Calculated properties

BaPtZn₂Si in I4mm, No. 107 by HSE06 -> volume per atom 21 Å³/atom
TiAg₂In in F4̄3m, No. 216 by PBEsol -> elastic stiffness coefficient c44 73.78 GPa, isotropically averaged Drude plasma energy 3.625 eV, ρ × λ (directional average) 13.70 10⁻¹⁶ Ω m², VRH Poisson's ratio 0.386
spinel Ni₂GeO₄, +1% (001) biaxial strain by r2SCAN -> lowest zone-center optical phonon frequency (negative if imaginary) 160.0 1/cm
Hf₂RuPd in Fm3̄m, No. 225 by PBEsol (remark: without LO-TO splitting) -> highest-frequency Γ mode without LO–TO splitting 159 1/cm